First-principles data

| Crystal | Theory | Remark | Result |
|---|---|---|---|
| cubic Rb₂PbCl₆(100)/polar orthorhombic ZrO₂(100) junction | r²SCAN+rVV10 | - | ideal work of separation 0.33 J/m²; shortest nearest-neighbour distance across the interface 2.88 angstrom; interfacial dipole shift -1.72 eV |
| cubic MnS(100)/cubic perovskite SrMnO₃(100) junction | r²SCAN+rVV10 | - | ideal work of separation 2.20 J/m²; shortest nearest-neighbour distance across the interface 2.20 angstrom; interfacial dipole shift -1.25 eV |
| Fm-3m Ir(100) on Fm-3m CrN(100) | r²SCAN+rVV10 | this method failed a lab check: work of separation | ideal work of separation 2.86 J/m² |
| orthorhombic Ba₂ZnSb₂(010)/orthorhombic Si₂CN₄(100) junction | r²SCAN+rVV10 | - | ideal work of separation 0.70 J/m²; shortest nearest-neighbour distance across the interface 2.68 angstrom; interfacial dipole shift -1.33 eV |
| Ta-terminated TaN(0001) (ε-TaN structure)–Cu(001) interface | r²SCAN+rVV10 | - | ideal work of separation 4.63 J/m²; min(W_sep, 2γ_metal) 4.04 J/m²; Young contact angle θY 0 °; vertical distance across the interface 1.99 angstrom |
| orthorhombic ScSi(001)/orthorhombic ZrPtGe(101) junction | r²SCAN+rVV10 | - | ideal work of separation 3.71 J/m²; shortest nearest-neighbour distance across the interface 2.46 angstrom; contact potential -0.17 eV |
| B-terminated TiB₂(0001) (aluminium diboride type)–Sn(100) interface | r²SCAN+rVV10 | - | ideal work of separation 2.27 J/m²; min(W_sep, 2γ_metal) 1.19 J/m²; Young contact angle θY 0 °; vertical distance across the interface 2.35 angstrom |
| proustite Ag₃AsS₃(112̄0)/rhombohedral SrCN₂(011̄2) junction | r²SCAN+rVV10 | - | ideal work of separation 0.59 J/m²; shortest nearest-neighbour distance across the interface 2.29 angstrom; interfacial dipole shift 1.43 eV |
| I4/m Ti5Se4(100) on I4/mmm Bi2O2Te(103) | r²SCAN+rVV10 | this method failed a lab check: work of separation | ideal work of separation 0.73 J/m² |
| R-3m PtCoO2(01-12) on P-4m2 InGaP2(100) [zincblende (110)] | r²SCAN+rVV10 | this method failed a lab check: work of separation | ideal work of separation 1.22 J/m² |
| B2 NdCd(100)/rock-salt NiO(100) junction | r²SCAN+rVV10 | this method failed a lab check: work of separation | ideal work of separation 2.65 J/m² |
| tetragonal ZrAl₃(001)/fcc Cu(100) junction | r²SCAN+rVV10 | - | ideal work of separation 3.31 J/m²; shortest nearest-neighbour distance across the interface 2.41 angstrom; contact potential -0.37 eV |